Simulation summary

Formula; Space group; System; Method; Result
tetragonal W2Mo2GeSi7; P4mm, tetragonal; -; HSEsol; calculated band-gap energy 0.00 eV
rhombohedral TaNb4; R-3m, rhombohedral; in the TaMo4 lattice; PBEsol; DOS near E_F (about ±0.2 eV) 1.285 states/eV per atom